Ag2 Be1 S1 Sn1 Te3 [P1, no. 1]; PBEsol; median energy of the optical transitions: 2.865 eV
Li2 Na2 O2 S2 Ti1 [C2/m, no. 12]; mBJ; median energy of the optical transitions: 5.138 eV
Hf4Pt4AlInSb2 [I-4]; r2SCAN; median energy of the optical transitions: 3.518 eV
As1 Li2 S4 Tl1 [I$\bar{4}$2m, no. 121], +0.5% isotropic strain within the (100) plane; r2SCAN; median energy of the optical transitions: 5.905 eV; energy relative to the unstrained cell: 0.206 meV/atom; mean in-plane stress, positive in tension: 0.231 GPa
SeO2 [P42/mbc]; r2SCAN+D4; median energy of the optical transitions: 7.223 eV
Ge1 O6 Ta1 Y1 [P312, no. 149], -3% biaxial strain in (0001), no Poisson relaxation; mBJ; median energy of the optical transitions: 11.21 eV
Cu2 In1 Te4 Y1 [P2/m, no. 10]; r2SCAN; median energy of the optical transitions: 3.025 eV
S2 Se1 Zn3 [P$\bar{4}$m2, no. 115]; r2SCAN; median energy of the optical transitions: 6.459 eV
Au1 O2 Rh1 [R$\bar{3}$m, no. 166], shear strain of +1.8% between the [1$\bar{1}$00] and [0001] directions; mBJ; median energy of the optical transitions: 4.349 eV
Ca1 O4 W1 [I4$_{1}$/a, no. 88]; r2SCAN; median energy of the optical transitions: 8.808 eV
Ga3 In5 N8 [C222, no. 21]; r2SCAN; median energy of the optical transitions: 5.836 eV
Cu1 In2 Na1 Se4 [C2, no. 5]; Hartree-Fock; median energy of the optical transitions: 12.69 eV
wolframite-type MgMoO4 [P2/c]; PBEsol; median energy of the optical transitions: 5.526 eV
Ca1 F6 Ni1 [R$\bar{3}$, no. 148], +2.4% isotropic strain within the (11$\bar{2}$0) plane; PBEsol; median energy of the optical transitions: 4.833 eV; energy relative to the unstrained cell: 1.647 meV/atom; mean in-plane stress, positive in tension: 1.324 GPa
Cl6 Pt1 Ra1 [R$\bar{3}$m, no. 166], +1.5% biaxial strain in (0001), no Poisson relaxation; SG4; median energy of the optical transitions: 6.071 eV; energy relative to the unstrained cell: 0.537 meV/atom; mean in-plane stress, positive in tension: 0.350 GPa
rhombohedral S [R-3], -2.25% biaxial strain in the (11-20) plane; LDA; median energy of the optical transitions: 5.586 eV